a learned potential, on slabs that it relaxed and DFT didn't gives Ruddlesden-Popper Sr$_{3}$Mo$_{2}$O$_{7}$ an area-weighted surface energy of the Wulff shape (MLIP-relaxed slabs, no DFT relaxation) of 1.26 J/m2, an area fraction of the dominant facet family in the Wulff shape (MLIP-relaxed slabs, no DFT relaxation) of 39 %, a Wulff shape flatness (MLIP-relaxed slabs, no DFT relaxation) of 1.29, a Wulff shape elongation (MLIP-relaxed slabs, no DFT relaxation) of 1 and an ECS sphericity from MLFF-relaxed slabs without DFT relaxation of 0.89.
r2SCAN+U gives Al$_{3}$CrO$_{6}$ (space group Cm, no. 8) a volume per atom of 10 Å³ per atom.
PBEsol+DMFT at 600 K predicts that Li2TcO3 (space group C2/m) (double counting: following, kelvin: 600) has a magnetic-ion contribution to the states at the poorer edge of the DMFT gap (0 if there is no gap or a wide band sets it) of 0.0 %.
r2SCAN+D4 predicts that C$_{3}$H$_{3}$PN$_{2}$ (space group Cm, no. 8) has a formation energy of 0.2 eV/atom.